Simulation summary

| crystal | symmetry | case | theory | remark | result |
|---|---|---|---|---|---|
| triclinic Ga3AlIn2As4Sb2 | P1 | - | DFT-PBEsol | doubtful: it relaxed to a cell whose proportions differ from the given one's by over 8% | longitudinal sound velocity v_l (polycrystalline) 4.348 km s⁻¹; shear sound speed (polycrystalline) 2.450 km s⁻¹; Debye temperature from elastic constants 272.9 K |
| orthorhombic SnY3Te2 | Immm | substitutional iodine impurity at the tellurium site, 25% I doping | HSEsol | - | DOS near E_F (about ±0.4 eV) 0.369 states/eV per atom |
| tetragonal Sn6InRh4 | I-42m | (0 0 1) surface, film thickness 9.7 Å | r2SCAN+SOC | - | surface energy σ 0.95 J/m2 |
| In4PAsSb2 | P3m1 | (11-20) surface, 11.0 Å film | MS0 | - | CBM depth below vacuum 4.01 eV |
| trigonal Zn6RuCa2 | P-3m1 | (0001) surface, film thickness 5.8 Å | hybrid DFT (HSE06) | - | work function Φ 3.67 eV |
| tetragonal RaFAt | P4/nmm | substitutional chlorine impurity at the fluorine site, 1/8 substitution | DFT-PBEsol | - | substitution energy E_sub 2.39 eV |
| Sc5AsTe5 | C2/m | (100) surface, 12.0 Å film | DFT-PBEsol | - | surface energy σ 1.03 J/m2 |
| tetragonal NiCaPN | P4/nmm | (1 0 0) surface, film thickness 10.9 Å | PET-OMat-S (machine-learned potential) | - | surface energy σ 1.18 J/m2 |
| AgIn4 | I4/m | - | DFT-PBEsol | - | DOS near E_F (about ±0.2 eV) 0.454 states/eV per atom |
| tetragonal Cu3Au4 | I4/mmm | - | DFT-PBEsol | - | mean atomic volume 14.6 A^3/atom |
| tetragonal ordered TaCo6Al0.5Ga0.5 | I4/mmm | - | DFT-PBEsol | - | DOS near E_F (about ±0.4 eV) 1.298 states/eV per atom; maximum atom-resolved spin moment 1.378 μB; magneto-crystalline anisotropy energy per atom (positive values indicate an easy axis) 0.004 meV atom⁻¹; K_u 0.052 MJ/m³; μ_orb of the most magnetic element 0.056 μB; ΔH_mix relative to TaCo6Ga (P4/mmm) and TaCo6Al (P4/mmm) 0.410 meV atom⁻¹ |
| tetragonal InNbTi2 | P4/mmm | neutral titanium vacancy, 32 atoms per supercell | DFT-PBEsol | - | DOS near E_F (about ±0.4 eV) 1.078 states/eV per atom |
| LaAgCuZn3 | P-6m2 | - | r2SCAN+SOC | - | DOS near E_F (about ±0.4 eV) 0.470 states/eV per atom |
| RhPdAs | - | (10-10) film, about 11 Å thick (on the ordered crystal's own axes), with Cu for the outermost Pd | SOGGA | - | work function Φ 4.63 eV |
| hexagonal Zn2IrGe | P63/mmc | (0001) surface, film thickness 12.3 Å | HISS | - | work function Φ 3.88 eV |
| trigonal Cr2MnSrO8 | P-3 | substitutional molybdenum impurity at the chromium site, 1/6 substitution | r2SCAN-L | not the ground state | M_tot per cell 15 μB; maximum atom-resolved spin moment 4.222 μB |